Computed values

Formula; Space group; Case; Method; Remark; Result
monoclinic Hf₂SnSe₆; No. 12; two-dimensional structure, 1-layer-thick film; HSE06+D3; -; theoretical direct band gap 1.762 eV
Ir4Ni5; I4/mmm; (100) surface, 7.8 Å film; LDA; doubtful: it includes the strain energy of another functional's geometry; surface energy σ 4.10 J m⁻²
orthorhombic Zn₂ZrGe₂; No. 63; -; PET-OMAD-S (machine-learned potential); -; incompressibility 108 GPa
trigonal BaSrPd₂Ga₂; No. 164; Ga-site Si (SiGa), 1 of 8 replaced; r²SCAN; -; "a 4.355 Å; c-axis lattice parameter 9.398 Å; mean dopant–neighbour distance over the 3 closest atoms 2.430 Å; relative variation of the volume per atom -0.474 %"